Calculated properties

Q: What does DFT (PBEsol) give for Ra on the Fr site (RaFr) in hexagonal francium scandium selenide (FrScSe2) (space group P63/mmc) (1 out of 8) (remark: doubtful)?
A: The substitution energy E_sub is -0.42 eV.

Q: What does rMS-RPBEl give for Ir on the Te site (IrTe) (6-fold site) in β-As2Te3 (1 out of 21) (remark: doubtful: it includes the strain energy of another functional's geometry)?
A: The substitution energy E_sub is 1.25 eV.